Relaxed structures from a DFT study of a neutral Al atom on Si's site in clean Si(001)-2×1, with its top layer of Ge

They can include metastable forms and reference structures, such as a clean host or a free molecule. Learned potentials proposed many of the starting structures, and made any amorphous part.

A slab (AlGe16H32Si207, net moment 1 μB), relaxed in r2SCAN+rVV10 with the first 64 atoms held:
256
Lattice="15.3748 0 0 0 15.3748 0 0 0 32.5" pbc="T T F"
H 1.133 1.922 6
H 2.711 1.922 6
H 4.977 1.922 6
H 6.554 1.922 6
H 8.82 1.922 6
H 10.398 1.922 6
H 12.664 1.922 6
H 14.242 1.922 6
H 1.133 5.766 6
H 2.711 5.766 6
H 4.977 5.766 6
H 6.554 5.766 6
H 8.82 5.766 6
H 10.398 5.766 6
H 12.664 5.766 6
H 14.242 5.766 6
H 1.133 9.609 6
H 2.711 9.609 6
H 4.977 9.609 6
H 6.554 9.609 6
H 8.82 9.609 6
H 10.398 9.609 6
H 12.664 9.609 6
H 14.242 9.609 6
H 1.133 13.453 6
H 2.711 13.453 6
H 4.977 13.453 6
H 6.554 13.453 6
H 8.82 13.453 6
H 10.398 13.453 6
H 12.664 13.453 6
H 14.242 13.453 6
Si 0 1.922 6.968
Si 3.844 1.922 6.968
Si 7.687 1.922 6.968
Si 11.531 1.922 6.968
Si 0 5.766 6.968
Si 3.844 5.766 6.968
Si 7.687 5.766 6.968
Si 11.531 5.766 6.968
Si 0 9.609 6.968
Si 3.844 9.609 6.968
Si 7.687 9.609 6.968
Si 11.531 9.609 6.968
Si 0 13.453 6.968
Si 3.844 13.453 6.968
Si 7.687 13.453 6.968
Si 11.531 13.453 6.968
Si 0 0 8.327
Si 3.844 0 8.327
Si 7.687 0 8.327
Si 11.531 0 8.327
Si 0 3.844 8.327
Si 3.844 3.844 8.327
Si 7.687 3.844 8.327
Si 11.531 3.844 8.327
Si 0 7.687 8.327
Si 3.844 7.687 8.327
Si 7.687 7.687 8.327
Si 11.531 7.687 8.327
Si 0 11.531 8.327
Si 3.844 11.531 8.327
Si 7.687 11.531 8.327
Si 11.531 11.531 8.327
Si 1.922 0.002 9.68
Si 5.766 -0.001 9.688
Si 9.609 0 9.682
Si 13.452 -0.001 9.688
Si 1.922 3.844 9.681
Si 5.766 3.843 9.687
Si 9.609 3.844 9.682
Si 13.452 3.843 9.687
Si 1.922 7.688 9.68
Si 5.766 7.687 9.687
Si 9.609 7.688 9.681
Si 13.453 7.687 9.687
Si 1.922 11.532 9.682
Si 5.766 11.531 9.688
Si 9.609 11.531 9.682
Si 13.453 11.531 9.688
Si 1.923 1.923 11.038
Si 5.767 1.921 11.048
Si 9.609 1.922 11.038
Si 13.451 1.922 11.048
Si 1.921 5.766 11.035
Si 5.767 5.765 11.047
Si 9.609 5.766 11.037
Si 13.451 5.765 11.047
Si 1.922 9.608 11.037
Si 5.767 9.608 11.048
Si 9.609 9.609 11.038
Si 13.452 9.608 11.048
Si 1.922 13.456 11.036
Si 5.767 13.452 11.049
Si 9.609 13.453 11.038
Si 13.452 13.452 11.049
Si 0.005 1.921 12.399
Si 3.84 1.922 12.401
Si 7.695 1.923 12.404
Si 11.523 1.925 12.404
Si 0.005 5.765 12.398
Si 3.837 5.766 12.397
Si 7.694 5.766 12.402
Si 11.524 5.767 12.402
Si 0.005 9.607 12.4
Si 3.838 9.607 12.4
Si 7.694 9.607 12.403
Si 11.525 9.608 12.403
Si 0.007 13.455 12.4
Si 3.837 13.454 12.4
Si 7.695 13.452 12.404
Si 11.523 13.453 12.404
Si 0.003 0.001 13.761
Si 3.831 0 13.761
Si 7.694 0.001 13.762
Si 11.516 0.002 13.762
Si 0.01 3.842 13.755
Si 3.84 3.847 13.757
Si 7.703 3.846 13.763
Si 11.522 3.848 13.764
Si 0.004 7.684 13.76
Si 3.834 7.685 13.76
Si 7.695 7.686 13.765
Si 11.517 7.687 13.764
Si 0.016 11.531 13.754
Si 3.836 11.53 13.755
Si 7.703 11.528 13.762
Si 11.524 11.53 13.763
Si 5.762 0.004 15.102
Si 9.604 0.003 15.143
Si 13.445 0.007 15.103
Si 1.925 3.836 15.128
Si 13.457 3.85 15.097
Si 5.771 3.855 15.099
Si 9.612 3.855 15.149
Si 1.919 7.678 15.135
Si 5.762 7.685 15.103
Si 9.606 7.686 15.147
Si 13.448 7.687 15.101
Si 1.927 11.522 15.135
Si 5.767 11.529 15.093
Si 9.614 11.522 15.146
Si 13.463 11.536 15.092
Si 1.916 15.369 15.138
Si 5.76 1.934 16.445
Si 5.768 9.611 16.446
Si 13.459 9.617 16.441
Si 5.763 13.449 16.443
Si 13.452 13.456 16.446
Si 1.918 1.918 16.5
Si 9.605 1.929 16.508
Si 13.444 1.934 16.453
Si 1.923 5.751 16.497
Si 5.779 5.769 16.465
Si 9.61 5.774 16.529
Si 13.448 5.766 16.455
Si 1.925 9.598 16.502
Si 9.613 9.602 16.521
Si 1.918 13.442 16.5
Si 9.608 13.45 16.505
Si 3.867 1.914 17.832
Si 7.65 1.946 17.832
Si 11.552 1.945 17.846
Si 15.343 1.92 17.832
Si 3.871 5.745 17.829
Si 15.351 5.75 17.83
Si 3.876 9.586 17.834
Si 7.65 9.593 17.842
Si 11.579 9.604 17.836
Si 15.35 9.594 17.832
Si 3.869 13.44 17.828
Si 7.654 13.45 17.831
Si 15.344 13.441 17.834
Si 11.56 13.461 17.835
Si 7.665 5.795 17.873
Si 11.564 5.791 17.858
Si 7.635 0.013 19.164
Si 11.586 0.014 19.188
Si 3.866 3.829 19.198
Si 15.305 3.835 19.199
Si 7.623 3.86 19.215
Si 11.542 3.87 19.218
Si 0.007 7.666 19.188
Si 3.902 7.657 19.192
Si 11.654 7.712 19.218
Si 3.865 11.512 19.182
Si 7.618 11.52 19.188
Si 11.568 11.533 19.185
Si 15.311 11.513 19.191
Si 3.894 15.362 19.184
Si 15.343 15.369 19.183
Si 7.662 7.714 19.252
Si 9.597 0.075 20.417
Si 9.59 11.62 20.438
Si 1.894 3.831 20.464
Si 9.576 3.889 20.505
Si 1.957 7.67 20.46
Si 1.9 11.518 20.456
Si 1.934 15.366 20.455
Si 5.769 7.635 20.633
Si 13.532 7.654 20.63
Al 9.688 7.769 20.61
Si 5.735 11.506 20.629
Si 13.431 11.512 20.641
Si 5.776 15.361 20.624
Si 13.475 15.371 20.629
Si 5.734 3.818 20.651
Si 13.424 3.83 20.651
Si 9.609 13.554 21.735
Si 1.914 1.908 21.803
Si 9.6 1.947 21.794
Si 1.927 5.752 21.806
Si 1.928 9.595 21.795
Si 1.912 13.442 21.793
Si 5.759 1.888 22.035
Si 13.445 1.904 22.035
Si 9.604 5.737 21.965
Si 5.711 9.563 21.994
Si 13.502 9.568 22.014
Si 9.66 9.911 22.003
Si 5.73 13.431 22.004
Si 13.462 13.444 22.009
Si 5.772 5.723 22.062
Si 13.467 5.744 22.051
Si 7.697 9.49 23.25
Si 7.746 13.307 23.221
Si 11.432 13.545 23.205
Si 3.76 1.767 23.303
Si 11.436 1.754 23.281
Si 0.069 2.032 23.304
Si 7.764 1.971 23.295
Si 0.088 5.611 23.315
Si 3.766 5.863 23.311
Si 3.755 9.452 23.315
Si 0.1 9.716 23.305
Si 0.071 13.308 23.297
Si 3.751 13.565 23.296
Si 7.712 5.44 23.423
Si 11.506 5.808 23.397
Si 11.573 9.323 23.361
Ge 2.902 3.814 24.123
Ge 8.635 7.484 24.119
Ge 0.949 7.661 24.123
Ge 10.798 11.406 24.058
Ge 2.904 11.511 24.112
Ge 8.65 15.303 24.101
Ge 0.93 15.357 24.114
Ge 10.62 3.785 24.205
Ge 8.356 11.394 24.557
Ge 0.525 3.816 24.923
Ge 3.325 7.657 24.925
Ge 0.526 11.517 24.913
Ge 11.028 15.296 24.893
Ge 3.31 15.352 24.917
Ge 8.195 3.665 25.029
Ge 11 7.598 24.973

A slab (AlGe16H32Si207, net moment 1 μB), relaxed in r2SCAN+rVV10 with the first 64 atoms held:
256
Lattice="15.3748 0 0 0 15.3748 0 0 0 32.5" pbc="T T F"
H 1.133 1.922 6
H 2.711 1.922 6
H 4.977 1.922 6
H 6.554 1.922 6
H 8.82 1.922 6
H 10.398 1.922 6
H 12.664 1.922 6
H 14.242 1.922 6
H 1.133 5.766 6
H 2.711 5.766 6
H 4.977 5.766 6
H 6.554 5.766 6
H 8.82 5.766 6
H 10.398 5.766 6
H 12.664 5.766 6
H 14.242 5.766 6
H 1.133 9.609 6
H 2.711 9.609 6
H 4.977 9.609 6
H 6.554 9.609 6
H 8.82 9.609 6
H 10.398 9.609 6
H 12.664 9.609 6
H 14.242 9.609 6
H 1.133 13.453 6
H 2.711 13.453 6
H 4.977 13.453 6
H 6.554 13.453 6
H 8.82 13.453 6
H 10.398 13.453 6
H 12.664 13.453 6
H 14.242 13.453 6
Si 0 1.922 6.968
Si 3.844 1.922 6.968
Si 7.687 1.922 6.968
Si 11.531 1.922 6.968
Si 0 5.766 6.968
Si 3.844 5.766 6.968
Si 7.687 5.766 6.968
Si 11.531 5.766 6.968
Si 0 9.609 6.968
Si 3.844 9.609 6.968
Si 7.687 9.609 6.968
Si 11.531 9.609 6.968
Si 0 13.453 6.968
Si 3.844 13.453 6.968
Si 7.687 13.453 6.968
Si 11.531 13.453 6.968
Si 0 0 8.327
Si 3.844 0 8.327
Si 7.687 0 8.327
Si 11.531 0 8.327
Si 0 3.844 8.327
Si 3.844 3.844 8.327
Si 7.687 3.844 8.327
Si 11.531 3.844 8.327
Si 0 7.687 8.327
Si 3.844 7.687 8.327
Si 7.687 7.687 8.327
Si 11.531 7.687 8.327
Si 0 11.531 8.327
Si 3.844 11.531 8.327
Si 7.687 11.531 8.327
Si 11.531 11.531 8.327
Si 5.766 0.001 9.688
Si 9.609 0 9.682
Si 13.452 0.001 9.688
Si 1.922 3.843 9.682
Si 5.766 3.844 9.688
Si 9.61 3.844 9.682
Si 13.453 3.844 9.688
Si 1.922 7.687 9.68
Si 5.766 7.688 9.687
Si 9.609 7.687 9.681
Si 13.452 7.688 9.687
Si 1.922 11.531 9.681
Si 5.766 11.531 9.687
Si 9.609 11.531 9.682
Si 13.453 11.531 9.687
Si 1.921 15.373 9.68
Si 1.922 1.919 11.036
Si 5.767 1.922 11.049
Si 9.609 1.922 11.038
Si 13.452 1.922 11.049
Si 1.922 5.767 11.037
Si 5.767 5.767 11.048
Si 9.609 5.766 11.038
Si 13.452 5.767 11.048
Si 1.923 9.608 11.035
Si 5.767 9.609 11.047
Si 9.609 9.609 11.037
Si 13.452 9.609 11.047
Si 1.921 13.452 11.038
Si 5.768 13.453 11.048
Si 9.609 13.453 11.038
Si 13.451 13.453 11.048
Si 0.006 1.921 12.4
Si 3.837 1.92 12.399
Si 7.695 1.922 12.404
Si 11.524 1.923 12.404
Si 0.006 5.768 12.4
Si 3.838 5.768 12.4
Si 7.694 5.767 12.403
Si 11.525 5.768 12.403
Si 0.007 9.608 12.398
Si 3.838 9.61 12.399
Si 7.695 9.608 12.402
Si 11.524 9.608 12.402
Si 0.004 13.453 12.401
Si 3.839 13.454 12.399
Si 7.695 13.45 12.404
Si 11.524 13.451 12.404
Si 0.013 0 13.761
Si 3.841 -0.001 13.761
Si 7.702 -0.001 13.762
Si 11.525 -0.001 13.762
Si 0.007 3.845 13.755
Si 3.828 3.843 13.754
Si 7.695 3.845 13.763
Si 11.516 3.847 13.762
Si 0.01 7.69 13.76
Si 3.839 7.69 13.76
Si 7.701 7.688 13.764
Si 11.523 7.689 13.765
Si 0.004 11.528 13.757
Si 3.833 11.532 13.755
Si 7.697 11.527 13.764
Si 11.516 11.528 13.763
Si 1.928 0.005 15.138
Si 5.756 3.839 15.092
Si 13.452 3.846 15.093
Si 1.917 3.853 15.135
Si 9.605 3.853 15.146
Si 1.925 7.696 15.136
Si 5.77 7.688 15.102
Si 9.612 7.689 15.147
Si 13.456 7.69 15.103
Si 1.918 11.538 15.129
Si 5.761 11.526 15.097
Si 9.606 11.52 15.149
Si 13.448 11.521 15.099
Si 5.773 15.368 15.103
Si 9.614 15.372 15.143
Si 13.457 15.371 15.102
Si 5.766 1.919 16.446
Si 13.456 1.926 16.443
Si 5.759 5.758 16.441
Si 13.451 5.764 16.447
Si 13.459 13.441 16.445
Si 1.925 1.932 16.501
Si 9.61 1.924 16.505
Si 1.919 5.776 16.503
Si 9.606 5.773 16.521
Si 1.921 9.623 16.498
Si 5.77 9.61 16.455
Si 9.608 9.601 16.528
Si 13.44 9.607 16.464
Si 5.774 13.442 16.453
Si 9.613 13.446 16.508
Si 1.926 13.456 16.501
Si 3.875 1.933 17.835
Si 7.658 1.913 17.835
Si 11.565 1.926 17.831
Si 15.349 1.935 17.829
Si 3.869 5.78 17.833
Si 7.639 5.771 17.835
Si 11.568 5.782 17.842
Si 15.343 5.788 17.834
Si 3.868 9.624 17.831
Si 15.348 9.629 17.83
Si 7.667 13.431 17.846
Si 11.569 13.429 17.832
Si 3.876 13.454 17.833
Si 15.351 13.46 17.833
Si 7.654 9.586 17.857
Si 11.554 9.582 17.871
Si 3.876 0.006 19.183
Si 15.325 0.012 19.185
Si 7.649 3.842 19.184
Si 3.907 3.861 19.192
Si 11.598 3.855 19.188
Si 15.353 3.862 19.183
Si 3.837 7.707 19.189
Si 7.563 7.664 19.216
Si 11.558 7.663 19.25
Si 15.317 7.717 19.193
Si 3.914 11.539 19.2
Si 7.676 11.506 19.218
Si 11.595 11.516 19.215
Si 15.353 11.545 19.199
Si 7.633 15.361 19.189
Si 11.584 15.363 19.163
Si 9.626 3.761 20.439
Si 9.623 15.304 20.418
Si 1.91 0.009 20.455
Si 1.943 3.856 20.457
Si 1.887 7.705 20.461
Si 1.95 11.543 20.465
Si 9.643 11.492 20.504
Si 5.744 0.003 20.63
Si 13.443 0.012 20.624
Si 5.787 3.861 20.642
Si 13.482 3.868 20.63
Al 9.531 7.616 20.604
Si 5.688 7.719 20.631
Si 13.449 7.738 20.633
Si 5.795 11.544 20.653
Si 13.484 11.555 20.652
Si 9.61 1.828 21.734
Si 1.932 1.932 21.793
Si 1.914 5.779 21.796
Si 1.917 9.622 21.807
Si 9.621 13.433 21.794
Si 1.93 13.467 21.804
Si 5.757 1.929 22.011
Si 13.49 1.943 22.004
Si 9.555 5.483 21.988
Si 5.717 5.805 22.016
Si 13.505 5.811 21.996
Si 9.613 9.646 21.964
Si 5.774 13.47 22.036
Si 13.46 13.486 22.035
Si 5.752 9.63 22.052
Si 13.446 9.65 22.062
Si 7.787 1.825 23.209
Si 11.473 2.057 23.221
Si 0.093 1.808 23.297
Si 3.773 2.065 23.298
Si 3.743 5.657 23.306
Si 0.087 5.921 23.315
Si 11.516 5.876 23.251
Si 0.078 9.51 23.312
Si 3.756 9.762 23.316
Si 3.775 13.342 23.306
Si 11.457 13.397 23.298
Si 0.084 13.607 23.304
Si 7.784 13.615 23.281
Si 7.648 6.043 23.362
Si 7.713 9.561 23.399
Si 11.506 9.927 23.424
Ge 2.912 0.017 24.115
Ge 10.567 0.061 24.106
Ge 0.939 3.863 24.112
Ge 8.426 3.962 24.058
Ge 2.894 7.713 24.124
Ge 10.581 7.884 24.121
Ge 0.941 11.559 24.124
Ge 8.601 11.583 24.207
Ge 10.868 3.969 24.558
Ge 0.532 0.021 24.919
Ge 8.188 0.072 24.897
Ge 3.317 3.857 24.913
Ge 0.518 7.716 24.926
Ge 3.318 11.557 24.924
Ge 8.217 7.77 24.974
Ge 11.027 11.702 25.032

A slab (AlGe16H32Si207, net moment 0.8 μB), relaxed in r2SCAN+rVV10 with the first 64 atoms held:
256
Lattice="15.3748 0 0 0 15.3748 0 0 0 32.5" pbc="T T F"
H 1.133 1.922 6
H 2.711 1.922 6
H 4.977 1.922 6
H 6.554 1.922 6
H 8.82 1.922 6
H 10.398 1.922 6
H 12.664 1.922 6
H 14.242 1.922 6
H 1.133 5.766 6
H 2.711 5.766 6
H 4.977 5.766 6
H 6.554 5.766 6
H 8.82 5.766 6
H 10.398 5.766 6
H 12.664 5.766 6
H 14.242 5.766 6
H 1.133 9.609 6
H 2.711 9.609 6
H 4.977 9.609 6
H 6.554 9.609 6
H 8.82 9.609 6
H 10.398 9.609 6
H 12.664 9.609 6
H 14.242 9.609 6
H 1.133 13.453 6
H 2.711 13.453 6
H 4.977 13.453 6
H 6.554 13.453 6
H 8.82 13.453 6
H 10.398 13.453 6
H 12.664 13.453 6
H 14.242 13.453 6
Si 0 1.922 6.968
Si 3.844 1.922 6.968
Si 7.687 1.922 6.968
Si 11.531 1.922 6.968
Si 0 5.766 6.968
Si 3.844 5.766 6.968
Si 7.687 5.766 6.968
Si 11.531 5.766 6.968
Si 0 9.609 6.968
Si 3.844 9.609 6.968
Si 7.687 9.609 6.968
Si 11.531 9.609 6.968
Si 0 13.453 6.968
Si 3.844 13.453 6.968
Si 7.687 13.453 6.968
Si 11.531 13.453 6.968
Si 0 0 8.327
Si 3.844 0 8.327
Si 7.687 0 8.327
Si 11.531 0 8.327
Si 0 3.844 8.327
Si 3.844 3.844 8.327
Si 7.687 3.844 8.327
Si 11.531 3.844 8.327
Si 0 7.687 8.327
Si 3.844 7.687 8.327
Si 7.687 7.687 8.327
Si 11.531 7.687 8.327
Si 0 11.531 8.327
Si 3.844 11.531 8.327
Si 7.687 11.531 8.327
Si 11.531 11.531 8.327
Si 5.766 0 9.688
Si 9.608 0 9.683
Si 1.922 3.843 9.682
Si 5.766 3.844 9.689
Si 9.609 3.844 9.683
Si 13.454 3.843 9.688
Si 1.922 7.687 9.683
Si 5.765 7.687 9.689
Si 9.609 7.686 9.683
Si 13.454 7.687 9.687
Si 1.921 11.533 9.68
Si 5.766 11.53 9.688
Si 9.609 11.531 9.683
Si 13.455 11.533 9.685
Si 1.921 15.372 9.68
Si 13.454 15.372 9.685
Si 1.918 1.919 11.034
Si 5.766 1.922 11.05
Si 9.608 1.922 11.039
Si 13.456 1.917 11.043
Si 1.922 5.765 11.04
Si 9.608 5.765 11.041
Si 13.452 5.765 11.049
Si 1.917 9.613 11.033
Si 5.765 9.609 11.049
Si 9.607 9.609 11.039
Si 13.456 9.613 11.042
Si 1.92 13.453 11.04
Si 5.764 13.453 11.049
Si 9.607 13.453 11.04
Si 13.451 13.453 11.049
Si 5.766 5.765 11.05
Si 0.005 1.919 12.402
Si 3.833 1.916 12.396
Si 7.693 1.925 12.408
Si 11.531 1.915 12.394
Si 0.006 5.763 12.405
Si 3.839 5.765 12.406
Si 7.693 5.764 12.407
Si 11.526 5.765 12.404
Si 0.006 9.608 12.402
Si 3.832 9.614 12.395
Si 7.693 9.603 12.407
Si 11.531 9.615 12.392
Si 0.004 13.451 12.403
Si 3.837 13.453 12.404
Si 7.691 13.452 12.406
Si 11.523 13.452 12.404
Si 11.53 7.699 13.748
Si 3.835 0 13.762
Si 7.697 0.001 13.764
Si 11.522 0 13.762
Si 0.005 3.84 13.763
Si 3.824 3.834 13.754
Si 7.693 3.846 13.772
Si 11.522 3.832 13.75
Si 0.011 7.687 13.762
Si 3.829 7.698 13.752
Si 7.7 7.683 13.77
Si 0.002 11.529 13.762
Si 3.827 11.531 13.761
Si 7.689 11.528 13.763
Si 11.514 11.53 13.761
Si 0.01 15.373 13.762
Si 5.766 0.002 15.105
Si 9.61 0.002 15.144
Si 1.917 3.841 15.142
Si 5.748 3.842 15.098
Si 9.621 3.845 15.133
Si 13.446 3.841 15.101
Si 1.925 7.683 15.142
Si 5.756 7.684 15.095
Si 9.631 7.682 15.13
Si 13.456 7.684 15.1
Si 1.914 11.528 15.141
Si 5.756 11.527 15.104
Si 9.601 11.525 15.143
Si 13.444 11.527 15.102
Si 1.923 15.373 15.141
Si 13.454 15.373 15.101
Si 5.707 5.767 16.425
Si 1.918 1.92 16.509
Si 5.764 1.924 16.458
Si 9.6 1.926 16.509
Si 13.448 1.919 16.453
Si 1.907 5.763 16.513
Si 9.657 5.767 16.479
Si 13.465 5.763 16.455
Si 1.916 9.606 16.507
Si 5.76 9.605 16.453
Si 9.599 9.601 16.507
Si 13.446 9.605 16.452
Si 1.917 13.45 16.508
Si 5.76 13.452 16.451
Si 9.603 13.451 16.506
Si 13.447 13.45 16.451
Si 3.868 1.92 17.841
Si 11.552 1.918 17.837
Si 15.342 1.918 17.839
Si 3.854 5.759 17.831
Si 11.575 5.758 17.823
Si 15.345 5.763 17.84
Si 3.866 9.604 17.839
Si 7.652 9.618 17.849
Si 11.55 9.603 17.836
Si 15.34 9.604 17.838
Si 3.867 13.448 17.84
Si 7.652 13.449 17.84
Si 11.553 13.447 17.837
Si 15.34 13.451 17.839
Si 7.654 1.899 17.855
Al 7.665 5.754 17.851
Si 3.908 3.841 19.202
Si 7.646 3.779 19.244
Si 11.586 3.84 19.195
Si 15.343 3.84 19.198
Si 3.859 7.681 19.197
Si 7.59 7.745 19.24
Si 11.539 7.678 19.192
Si 15.297 7.684 19.2
Si 3.901 11.527 19.199
Si 7.652 11.539 19.195
Si 11.59 11.524 19.194
Si 15.341 11.527 19.195
Si 3.861 15.371 19.197
Si 7.61 15.358 19.2
Si 11.547 15.37 19.194
Si 15.301 15.372 19.199
Si 1.942 3.838 20.462
Si 9.629 3.81 20.474
Si 1.889 7.685 20.462
Si 9.567 7.687 20.465
Si 1.937 11.527 20.462
Si 9.625 11.518 20.456
Si 1.89 15.371 20.464
Si 9.577 15.364 20.462
Si 13.47 3.837 20.642
Si 13.41 7.683 20.641
Si 5.782 11.523 20.649
Si 13.471 11.524 20.642
Si 13.416 15.37 20.643
Si 5.78 3.812 20.669
Si 5.718 7.698 20.665
Si 5.727 15.366 20.651
Si 1.916 1.918 21.807
Si 9.617 1.897 21.827
Si 1.913 5.762 21.802
Si 9.594 5.751 21.795
Si 1.913 9.607 21.806
Si 9.612 9.608 21.816
Si 1.91 13.449 21.803
Si 9.599 13.439 21.797
Si 13.445 1.916 22.038
Si 5.755 5.757 22.036
Si 13.439 5.76 22.031
Si 13.442 9.603 22.037
Si 5.75 13.446 22.043
Si 13.44 13.446 22.03
Si 5.74 1.903 22.065
Si 5.74 9.614 22.061
Si 0.068 1.784 23.303
Si 7.755 1.777 23.31
Si 3.746 2.029 23.328
Si 11.464 2.046 23.33
Si 3.757 5.627 23.306
Si 11.441 5.634 23.296
Si 0.064 5.886 23.297
Si 7.754 5.884 23.303
Si 0.065 9.472 23.303
Si 7.754 9.47 23.306
Si 3.744 9.739 23.323
Si 11.453 9.74 23.315
Si 3.748 13.314 23.311
Si 11.441 13.323 23.295
Si 0.06 13.571 23.297
Si 7.757 13.575 23.298
Ge 10.598 0 24.126
Ge 0.924 3.836 24.116
Ge 8.616 3.833 24.115
Ge 2.888 7.677 24.118
Ge 10.586 7.685 24.112
Ge 0.918 11.523 24.121
Ge 8.62 11.523 24.115
Ge 2.871 15.358 24.132
Ge 3.299 3.839 24.922
Ge 10.996 3.849 24.916
Ge 0.508 7.675 24.91
Ge 8.209 7.677 24.913
Ge 3.29 11.531 24.931
Ge 11.002 11.539 24.918
Ge 0.491 15.36 24.914
Ge 8.21 15.359 24.922
